Calculated properties

titanium (Ti) (P6_3/mmc, no. 194), Ti-site Li at the energy barrier top for 1/3[-12-10] shear on (10-10) by r²SCAN (remark: this method probably overstates the magnetism) -> magnetic moment of Li (on the site nearest the fault plane) 0.01 μB, magnetic moment of Li (far from the fault) 0.00 μB